Computed values

Compound & Symmetry & Theory & Result \\
\hline
BiCuTe$_{2}$(11-20) & P3m1 & DFT (r2SCAN) & surface formation energy 0.29 J m-2 \\
FeZrSbO$_{6}$ & P312 & r2SCAN+U & E$_{form}$ -2.36 eV per atom \\